Calculated properties

Compound, Symmetry, System, Functional, Remark, ω_max(Γ) [cm-1]
Mg3TiIr4, P4/mmm, -, SevenNet-0 (machine-learned potential), without LO-TO splitting, 337
Al3VZr2, R-3m, "+2.4% uniaxial strain along [0001], other dimensions held", PET-OMat-S (machine-learned potential), without LO-TO splitting, 435
Ag2Cs3Br, P4/mmm, on the lattice of Cs3Ag2I, HSE06 hybrid DFT, without LO-TO splitting, 68
SnGe9, Cm, -, r2SCAN meta-GGA, without LO-TO splitting, 288
HgZnSe2, Pmc21, -, MACE-MPA-0 (machine-learned potential), without LO-TO splitting, 196
TlOsOCl4, C2/m, +1% biaxial strain in the (100) plane, r2SCAN+rVV10, without LO-TO splitting, 714
NiAs-type NbS, -, "+3% biaxial strain in the (10-10) plane, other dimensions held", vdW-DF3-opt1, without LO-TO splitting, 342
YLaMg, I4mm, +1.12% shear strain between [110] and [001], PET-MAD-S 1.6 (machine-learned potential), without LO-TO splitting, 213